First-principles data

Al7SiP6As2 [P1], close pair / PBEsol (remark: doubtful: the reference from which the result counts may be unsound) / binding energy E<sub>b</sub> of the defect pair (negative for attraction) 0.080 eV
triclinic In<sub>2</sub>Ta<sub>2</sub>CO<sub>7</sub> [P-1], close dopant pair / LC-ωPBE (remark: doubtful: it includes the strain energy of another functional's geometry) / binding energy E<sub>b</sub> of the defect pair (negative for attraction) -5.497 eV